Simulation summary

[r²SCAN] hexagonal Y4ZnC2Bi(11-20) surface [P-6m2], 9.1 Å thick: calculated band gap = 0.0 eV
[HSE06] tetragonal silver(II) sulfate (AgSO4) [I-4], (100) facet, 8.8 Å thick: calculated band gap = 0.0 eV